Computed values

At the r2SCAN+U shifted to the HSE06 gap level, hexagonal ScFeO3 (space group P6_3/mmc, #194) shows a refractive index at long wavelengths of 2.13, an electronic permittivity of 4.52, a refractive index at 589 nm of 2.21, a birefringence at long wavelengths of 0.060, a birefringence at 589 nm of 0.070 and a Abbe number of 18.

At the r2SCAN+U+rVV10 shifted to the HSE06 gap level, TlMnFe2Cl8 (space group P1) shows a refractive index at long wavelengths of 1.91, an electronic permittivity of 3.66, a refractive index at 589 nm of 2.00, a birefringence at long wavelengths of 0.047, a birefringence at 589 nm of 0.027 and an onset of direct absorption at 1 per μm of 1.70 eV.